Simulation summary

According to DFT (r2SCAN), Zn2Si2PSb2As [C2] (remark: doubtful: it includes the strain energy of another functional's geometry) has a mixing energy relative to Zn2Si2PAs3 and Zn2Si2PSb3 in the C2 structure of 32.35 meV/atom.